Simulation summary

| crystal | space group | system | functional | result |
|---|---|---|---|---|
| Sc2TaNbN4 | P3m1 | (11-20)-plane biaxial strain: +2.4%, cell clamped out of plane | PBE | average nearest-neighbor distance 2.231 Å; minimum distance from Sc to its nearest neighbors 2.219 Å; largest Sc–ligand distance in the first coordination shell 2.325 Å |
| W4S3Te5 | Pm | +2% strain along [010], no Poisson relaxation | r2SCAN+D3(BJ) | average nearest-neighbor distance 2.581 Å; minimum distance from W to its nearest neighbors 2.391 Å; largest W–ligand distance in the first coordination shell 2.851 Å |
| YGaAl2N4 | Pm | with the lattice vectors of InGaAl2N4 | PBEsol | average nearest-neighbor distance 1.908 Å; mean distance between the yttrium site and the 4 closest atoms 2.158 Å |
| WMo3Te8 | Imm2 | (001)-plane biaxial strain: -3.6%, cell clamped out of plane | rev-vdW-DF2 | average nearest-neighbor distance 2.707 Å; minimum distance from W to its nearest neighbors 2.712 Å; largest W–ligand distance in the first coordination shell 2.728 Å |
| MoTiB2 | I41md | with the lattice vectors of MoMnB2 | PBE | average nearest-neighbor distance 2.042 Å; mean distance between the titanium site and the 7 closest atoms 2.290 Å |
| Nb8CN7 | P-3m1 | +1.5% shear, axes [1-100] and [0001] | PBE | average nearest-neighbor distance 2.200 Å; minimum distance from Nb to its nearest neighbors 2.194 Å; largest Nb–ligand distance in the first coordination shell 2.238 Å |
| titanium dioxide | P6222 | +3% shear, axes [1-100] and [11-20] | PBEsol | average nearest-neighbor distance 1.807 Å; minimum distance from O to its nearest neighbors 1.805 Å; largest O–ligand distance in the first coordination shell 1.812 Å |
| 211 MAX phase Nb2AlC | - | (11-20)-plane biaxial strain: -3%, cell clamped out of plane | PBE | average nearest-neighbor distance 2.304 Å; minimum distance from Al to its nearest neighbors 2.783 Å; largest Al–ligand distance in the first coordination shell 3.116 Å |